| compound | symmetry | theory | result |
|---|---|---|---|
| Ni12Ge3Sb | P4/mmm, tetragonal | r²SCAN | number of 3d electrons per nickel atom in filled states 8.9; occupied Ni 3d band centre relative to E_F -2.07 eV; number of 4s electrons per germanium atom in filled states 1.5; occupied Ge 4s band centre relative to E_F -9.91 eV; number of 4p electrons per germanium atom in filled states 3.0; occupied Ge 4p band centre relative to E_F -5.02 eV |
| VCrRh | P4/nmm, tetragonal | r²SCAN | Re(ε) at 633 nm 8.1; ε_2 at 633 nm 37 |
| Ba8Au2In3 | Cmmm, orthorhombic | r²SCAN | number of 5p electrons per barium atom in filled states 6.0; occupied Ba 5p band centre relative to E_F -14.45 eV; number of 5d electrons per gold atom in filled states 9.8; occupied Au 5d band centre relative to E_F -4.58 eV; number of 5s electrons per indium atom in filled states 1.6; occupied In 5s band centre relative to E_F -4.96 eV |
| Ti6VO12 | P-1, triclinic | r2SCAN+U | C44 81.8 GPa; C55 103 GPa; C66 115 GPa; C14 -5.8 GPa; C15 -4.8 GPa; C16 8.2 GPa |